Simulation summary

formula, symmetry, case, method, remark, energy of formation [eV/atom], experimental value
ordered Hf0.5Zr0.5Br1.5Cl1.5, P-62m, superlattice with a 2 + 2 repeat, PBE+D3(BJ), -, -1.7, -
Zr2MoWN4, P-6m2, 3 + 3 superlattice, GGA-PBEsol, doubtful: it includes the strain energy of another functional's geometry, -1.2, -
CoMoRu2, P-6m2, -, MACE-MPA-0 (machine-learned potential), -, 0.1, -
MoNbS2Se2, P3m1, superlattice with a 2 + 2 repeat, r²SCAN, doubtful: it includes the strain energy of another functional's geometry, -1.0, -
BiGaSb2Se6, P1, superlattice with a 1 + 1 repeat, GGA-PBE, -, -0.3, -
GaLaPd2Sb, Pma2, superlattice with a 2 + 2 repeat, PET-MAD-S 1.6 (machine-learned potential), -, -0.9, -
Cd2SeSO8, Amm2, 1 + 1 superlattice, DFT-LDA, doubtful: it includes the strain energy of another functional's geometry, -1.4, -
ordered SnPbSSe0.5Te0.5, Pm, superlattice with a 2 + 2 repeat, DFT-LDA, doubtful: it includes the strain energy of another functional's geometry, -0.4, -
CoGe2NiSi2, P4mm, superlattice with a 1 + 1 repeat, GGA-PBE, -, -0.3, -
Co4Sn2TiV, P4/nmm, superlattice with a 2 + 2 repeat, GGA-PBEsol, doubtful, -0.3, -
ZrSnO4, P21/c, -, SevenNet-0 (machine-learned potential), -, -2.5, -
GaO3Sc, P6_3/mmc, -, GGA-PBE, -, -2.7, -
PdPtSi2, Pmn2_1, superlattice with a 2 + 2 repeat, GGA-PBEsol, -, -0.7, -
Cu2GaO4Sc, P-6m2, superlattice with a 2 + 2 repeat, MACE-MPA-0 (machine-learned potential), -, -2.0, -
ordered GeS0.25Se0.25Te0.5, Pm, -, DFT-LDA, -, -0.1, -
ordered Hf0.5Zr0.5Cl4, P2, superlattice with a 1 + 1 repeat, PBE+D3(BJ), -, -1.9, -
Hg2Nb3Zr3, R-3, superlattice with a 2 + 2 repeat, GGA-PBEsol, -, -0.1, -
In2GaAlAs4, P-4m2, -, PET-MAD-S 1.6 (machine-learned potential), -, -0.4, -
O2Sr, Cmcm, -, GGA-PBEsol, -, -2.0, "O2Sr (I4/mmm): formation enthalpy -153.6 kcal/mol, or -2.22 eV/atom (298 K)"
ordered CsCaBr1.5Cl1.5, P-6m2, superlattice with a 1 + 1 repeat, GGA-PBE, -, -2.2, -
ordered HfGe0.5Si0.5O4, I-4, -, GGA-PBE, -, -2.9, -
ordered Cd0.5Mg0.25Zn0.25O, P-4m2, superlattice with a 2 + 2 repeat, MACE-MPA-0 (machine-learned potential), -, -1.6, -
Bi2Zn, I4/mmm, -, DFT-LDA, doubtful: it includes the strain energy of another functional's geometry, 0.2, -
CMo2NTi2, Imm2, -, GGA-PBE, -, -0.6, -